Computed values

Crystal  System  Theory  Remark  Energy of the transition state relative to the gas-phase reactant [eV]
reaction (CH3)2NNH2* → N(CH3)2* + NH2* on Ru(0001) precovered with 2.9 tmm per nm²  1.02 nm² cell, tmm: trimethylenemethane  r2SCAN+rVV10//rev-vdW-DF2  the same calculation in rev-vdW-DF2 missed its lab check on clean surfaces' barriers; any barrier to entering the layer is left out  -0.29